Computed values

an extra C atom in amorphous Ru80P20 (in one cell, at the highest saddle of the easiest endless path, with nearby atoms Ru 1.87, Ru 1.88, Ru 2.03, Ru 2.05 Å away) was studied in r2SCAN (remark: a learned potential made the glass; no mode is imaginary here, as the unstable one also moves the host), where its vibrational frequency of C in the fixed host (lowest of three modes) equals 325 cm⁻¹, its vibrational frequency of C in the fixed host (middle of three modes) equals 424 cm⁻¹ and its vibrational frequency of C in the fixed host (highest of three modes) equals 928 cm⁻¹.